First-principles data

- (111)-oriented SrTiO3/LaAlO3 perovskite superlattice, 2:2 cation layers per repeat, no external stress: PBEsol (remark: not checked against measurements) excess energy over a mechanical mixture of 0.5 perovskite SrTiO3 and 0.5 perovskite LaAlO3 25.4 meV per formula unit